HfZr2S6 (P-3m1)
functional: MACE-MPA-0 (machine-learned potential)
average volume per atom: 18 Å3/atom

FeCo10Ni (Pmm2), at 5 GPa
functional: HSEsol
computed energy band gap: 0.0 eV

HfSTe (F-43m)
functional: HSE06
computed smallest valence-to-conduction band gap at the same k-point: 0.341 eV
shear modulus (VRH average): 23.22 GPa
Young's modulus E in the Hill approximation: 58.13 GPa
stiffness matrix element C11: 63.76 GPa
stiffness matrix element C12: 26.66 GPa
stiffness matrix element C44: 26.98 GPa

AuSe2Br6 (P-1)
functional: rev-vdW-DF2
ΔHf: -0.3 eV per atom

AgCd2AlS4 (Ama2)
functional: r2SCAN
CBM effective mass: 0.21 m0

FeCsI3 (P63/mmc), in the ferromagnetic phase
functional: WC
density of states within about 0.2 eV of the Fermi energy: 1.232 states/eV per atom
spin polarization near the Fermi level: -100 %
largest local spin magnetic moment μ_spin: 3.447 μB

CuAgSn6 (R-3)
functional: PBEsol
remark: without LO-TO splitting
highest phonon wavenumber at q = 0 (without LO–TO splitting): 195 1/cm

SnNaSb (P63mc)
functional: HSE06
computed smallest valence-to-conduction band gap at the same k-point: 0.638 eV

C6GeSi5 (P3m1)
functional: HSE06
computed energy band gap: 0.0 eV

C3H3BrN2S3 (P21/m)
functional: SevenNet-l3i5+D3(BJ) (machine-learned potential)
remark: doubtful: it relaxed to a cell whose proportions differ from the given one's by over 8%
ΔHf: 0.1 eV per atom

orthorhombic CuSrO2, +1% strain applied along the [010] axis
functional: PBEsol
density of states within about 0.2 eV of the Fermi energy: 0.732 states/eV per atom
spin polarization near the Fermi level: -1.44 %
largest local spin magnetic moment μ_spin: 0.095 μB

C2ZnN2 (I-42d)
functional: sX-LDA
computed energy band gap: 7.1 eV